Compound; System; Functional; Remark; Result
fluorinated rutile TiO2(110) (5.2 terminal F/nm², 5.2 bridging F/nm²); etch step *TiF + HCl(g) → *TiF-Cl + H (on 1 O) (HCl splitting its H-Cl bond), cell area 1.15 nm²; RPBE//r2SCAN+rVV10; "not checked against measurements; sensitive to the slab's thickness; the surface is metastable, as it has a lower form"; "adsorption energy before reaction (negative if bound) 0.06 eV; reaction energy (from the separated reactants to the product) 1.47 eV"
β-Si3N4(0001) with NH2 at 6.0 × 10¹⁴ cm⁻² and NH at 6.0 × 10¹⁴ cm⁻²; reaction N-H* + SiH2(NMe2)2 → N-SiH2(NMe2)* + HNMe2 (first ligand exchange), simulation cell of area 1.50 nm²; HSE06-D3(BJ)//r2SCAN+rVV10 with a CCSD(T) cluster correction; not checked against measurements; "adsorption energy before reaction (negative if bound) -0.58 eV; reaction energy (from the separated reactants to the separated products) -0.47 eV; reaction energy (from the separated reactants to the adsorbed products, before desorption) -0.71 eV; desorption energy of the gaseous product 0.24 eV"
α-cristobalite SiO2(101) with a single-silanol density of 4.9 nm⁻²; "reaction Zn-O-H* + Sn(NMe2)4 → Zn-O-Sn(NMe2)3* + HNMe2 (next cycle's ligand exchange; following O-H* + ZnMe2 → O-ZnMe* + CH4 and then O-ZnMe* + H2O → O-Zn(OH)* + CH4; the grafted Zn is bonded to one O and one OH of the surface), simulation cell of area 1.63 nm²"; rev-vdW-DF2//r2SCAN+rVV10; not checked against measurements; "adsorption energy before reaction (negative if bound) -1.72 eV; reaction energy (from the separated reactants to the separated products) -1.04 eV; reaction energy (from the separated reactants to the separated products, at the best site found) -1.10 eV; reaction energy (from the separated reactants to the adsorbed products, before desorption) -1.81 eV; desorption energy of the gaseous product 0.77 eV"
O(2×2)/Pt(111), ¼ ML in fcc sites; etch step HCl(g) → Cl (on 1 Pt) + H (on 1 O) (HCl splitting its H-Cl bond, starting over Pt and O), cell area 1.07 nm²; RPBE//r2SCAN+rVV10; "not checked against measurements; its electronic state is in doubt"; "adsorption energy before reaction (negative if bound) 0.18 eV; reaction energy (from the separated reactants to the product) -0.32 eV"
Ge(100)-(2×1)-H with singly H-terminated dimer atoms; reaction Ge-H* + SiCl4 → Ge-Cl* + SiHCl3 (ligand's swap with surface hydrogen), surface supercell of 1.28 nm²; RPBE//r2SCAN+rVV10; not checked against measurements; "adsorption energy before reaction (negative if bound) 0.39 eV; reaction energy (from the separated reactants to the separated products) 0.03 eV; reaction energy (from the separated reactants to the adsorbed products, before desorption) 0.27 eV; desorption energy of the gaseous product -0.24 eV"
Si(100)-2×1 fully terminated by H–Si–Si–H dimers; reaction Si-H* + Al(OMe)3 → Si-Al(OMe)2* + MeOH (ligand exchange on a hydrogen-ended surface), simulation cell of area 1.18 nm²; HSE06-D3(BJ)//r2SCAN+rVV10; not checked against measurements; "adsorption energy before reaction (negative if bound) -0.69 eV; reaction energy (from the separated reactants to the separated products) 0.38 eV; reaction energy (from the separated reactants to the adsorbed products, before desorption) -0.79 eV; desorption energy of the gaseous product 1.17 eV"
(0001) surface of fluorinated α-Al2O3, 10.2 F atoms/nm²; ligand transfer F* + CCl4 → Cl* + CFCl3, which hands Cl to a top Al atom (originally bonded to 2 O and 2 F), cell area 1.37 nm²; r2SCAN+rVV10; "not checked against measurements; the starting site has a lower form"; "adsorption energy before reaction (negative if bound) -0.43 eV; reaction energy (from the separated reactants to the separated products) -0.06 eV; reaction energy (from the separated reactants to the adsorbed products, before desorption) -0.41 eV; desorption energy of the gaseous product 0.35 eV"
hydroxylated m-HfO2(-111), OH_t = 2.3 nm⁻² and OH_br = 2.3 nm⁻² (t = terminal, br = bridging); "reaction O-AlMe(OiPr)* + H2O → O-Al(OH)(OiPr)* + CH4 (co-reactant's ligand exchange; following O-H* + AlMe2(OiPr) → O-AlMe(OiPr)* + CH4; the grafted Al is bonded to one O and one OH of the surface), surface supercell of 1.31 nm²"; ωB97M-V//r2SCAN+rVV10; not checked against measurements; "adsorption energy before reaction (negative if bound) -1.40 eV; reaction energy (from the separated reactants to the separated products) -1.40 eV; reaction energy (from the separated reactants to the adsorbed products, before desorption) -1.72 eV; desorption energy of the gaseous product 0.33 eV"
H/Si(001)-(2×1) surface; "reaction Ga(CH3)3(g) + H* → Ga(CH3)2* + CH4(g) (exchange with a surface group; the two bonds swap partners) at a surface Ge atom next to Si, simulation cell of area 2.36 nm²"; r2SCAN+rVV10; not checked against measurements; "adsorption energy before reaction (negative if bound) -0.46 eV; reaction energy (from the separated reactants to the separated products) -1.14 eV; reaction energy (from the separated reactants to the adsorbed products, before desorption) -1.33 eV; desorption energy of the gaseous product 0.18 eV"
clean GaAs(110) surface; "reaction CCl4(g) → CCl3* + Cl* (dissociative adsorption; CCl3 goes to the As atom and Cl to the Ga atom) at two bonded surface atoms (bare Ga and bare As), surface supercell of 1.35 nm²"; r2SCAN+rVV10; not checked against measurements; "adsorption energy before reaction (negative if bound) -0.45 eV; reaction energy (from the separated reactants to the product) -2.12 eV"
clean InAs(110); "reaction SiH4(g) → SiH3* + H* (dissociative adsorption; SiH3 goes to the As atom and H to the In atom) at two bonded surface atoms (bare In and bare As), 1.57 nm² cell"; RPBE//r2SCAN+rVV10; not checked against measurements; "adsorption energy before reaction (negative if bound) 0.15 eV; reaction energy (from the separated reactants to the product) 1.27 eV; reaction energy (from the separated reactants to the product, at the best site found) 0.17 eV"
ScF3(100) at its fivefold site; "ligand transfer F* + AlCl(CH3)2 → Cl* + AlF(CH3)2, which hands Cl to a top Sc atom (originally bonded to 5 F; already with 2 Cl in place of as many F), cell area 1.62 nm²"; r2SCAN+rVV10; not checked against measurements; adsorption energy before reaction (negative if bound) -2.40 eV
Al(111) clean surface; reaction Ti(NMe2)4 → Ti(NMe2)3* + NMe2* (dissociative adsorption), surface supercell of 1.10 nm²; r2SCAN+rVV10; not checked against measurements; "adsorption energy before reaction (negative if bound) -1.31 eV; reaction energy (from the separated reactants to the product) -1.03 eV"
fluorinated rutile SnO2(110), with 9.3 F per nm²; ligand transfer F* + AlCl2(CH3) → Cl* + AlFCl(CH3), which hands Cl to a top Sn atom (originally bonded to 5 O and 1 F), 1.29 nm² cell; RPBE//r2SCAN+rVV10; "not checked against measurements; sensitive to the slab's thickness"; "adsorption energy before reaction (negative if bound) -0.13 eV; reaction energy (from the separated reactants to the adsorbed products, before desorption) -0.32 eV; reaction energy (from the separated reactants to the separated products, in the surface's lowest form found) -0.31 eV"
fluorinated ZnO(10-10) in the wurtzite structure, 11.9×10¹⁴ F/cm²; ligand transfer F* + Zn(acac)2 → acac* + ZnF(acac), which hands acac to a top Zn atom (originally bonded to 4 F and 1 O), cell area 1.34 nm²; rev-vdW-DF2//r2SCAN+rVV10; "not checked against measurements; the surface is metastable, as it has a lower form"; "adsorption energy before reaction (negative if bound) -1.21 eV; reaction energy (from the separated reactants to the separated products) 0.18 eV; reaction energy (from the separated reactants to the adsorbed products, before desorption) -1.28 eV; desorption energy of the gaseous product 1.46 eV; reaction energy (from the separated reactants to the separated products, in the surface's lowest form found) -0.08 eV"
H-covered GaN(000-1); reaction InCH3(g) + H* → InH(CH3)* (insertion in a surface bond) at a surface N atom, H on three top atoms in four, 1.05 nm² cell; HSE06-D3(BJ)//r2SCAN+rVV10; not checked against measurements; "adsorption energy before reaction (negative if bound) -1.38 eV; reaction energy (from the separated reactants to the product) -0.99 eV"
clean InN(10-10) surface; "reaction AlCl3(g) → AlCl2* + Cl* (dissociative adsorption; AlCl2 goes to the N atom and Cl to the In atom) at two bonded surface atoms (bare In and bare N), surface supercell of 1.61 nm²"; RPBE//r2SCAN+rVV10; not checked against measurements; "adsorption energy before reaction (negative if bound) -2.39 eV; reaction energy (from the separated reactants to the product) -2.71 eV"
diamond(100)-(2×1) with each dimer atom capped by one H; etch step (*C)2(*CH)CH + CF3(g) → (*C)2(*CH)C• + CHF3(g) (CF3• taking H), in-plane cell area of 1.01 nm²; rev-vdW-DF2//r2SCAN+rVV10; not checked against measurements; "adsorption energy before reaction (negative if bound) -0.16 eV; reaction energy (from the separated reactants to the separated products) -0.04 eV; reaction energy (from the separated reactants to the adsorbed products, before desorption) -0.33 eV; desorption energy of the gaseous product 0.29 eV"
hydrogen-covered AlN(000-1); reaction GaCl(g) + H* → GaHCl* (insertion in a surface bond) at a surface N atom, H atop 3 of 4 outermost atoms, 1.00 nm² lateral cell; HSE06-D3(BJ)//r2SCAN+rVV10; not checked against measurements; "adsorption energy before reaction (negative if bound) -1.60 eV; reaction energy (from the separated reactants to the product) -1.05 eV"
amorphous HfF4 (a-HfF4); ligand transfer F* + TiCl4 → Cl* + TiFCl3, which hands Cl to a top Hf atom (originally bonded to 6 F), cell area 1.39 nm²; HSE06-D3(BJ)//r2SCAN+rVV10; "not checked against measurements; one site of one small amorphous model"; "adsorption energy before reaction (negative if bound) -0.87 eV; reaction energy (from the separated reactants to the separated products) -0.04 eV; reaction energy (from the separated reactants to the adsorbed products, before desorption) -0.83 eV; desorption energy of the gaseous product 0.79 eV"
LiF(100) surface; ligand transfer F* + BFCl2 → Cl* + BF2Cl, which hands Cl to a top Li atom (originally bonded to 5 F), cell area 1.18 nm²; HSE06-D3(BJ)//r2SCAN+rVV10; not checked against measurements; "adsorption energy before reaction (negative if bound) -1.08 eV; reaction energy (from the separated reactants to the separated products) -0.49 eV; reaction energy (from the separated reactants to the adsorbed products, before desorption) -0.84 eV; desorption energy of the gaseous product 0.35 eV"
Ge(001)-(2×1) with all other surface sites capped by H; "reaction SiHCl3(g) → SiHCl2* + Cl* (dissociative adsorption; SiHCl2 goes to the Ge atom and Cl to the B atom) at the two atoms of one dimer (bare Ge and bare B), surface supercell of 2.56 nm²"; r2SCAN+rVV10; not checked against measurements; "adsorption energy before reaction (negative if bound) -0.38 eV; reaction energy (from the separated reactants to the product, at the best site found) -1.58 eV"
otherwise clean GaN(10-10) with one Si placed in the nearest top site of like kind that is not bonded to the site; "reaction NH3(g) + CH3* → NH2* + CH4(g) (exchange with a surface group; the molecule's H atom bonds to the surface group's C atom, and the rest of the molecule stays on the surface) at a surface Ga atom, H* on an N next to the site, 1.32 nm² cell"; RPBE//r2SCAN+rVV10; not checked against measurements; "adsorption energy before reaction (negative if bound) -1.26 eV; reaction energy (from the separated reactants to the separated products) -0.98 eV; reaction energy (from the separated reactants to the adsorbed products, before desorption) -0.79 eV; desorption energy of the gaseous product -0.19 eV"
ZnF2(110) surface; ligand transfer F* + Hacac → acac* + HF, which hands acac to a top Zn atom (originally bonded to 5 F), cell area 1.65 nm²; rev-vdW-DF2//r2SCAN+rVV10; not checked against measurements; "adsorption energy before reaction (negative if bound) -1.46 eV; reaction energy (from the separated reactants to the adsorbed products, before desorption) -0.56 eV; reaction energy (from the separated reactants to the separated products, in the surface's lowest form found) -0.25 eV"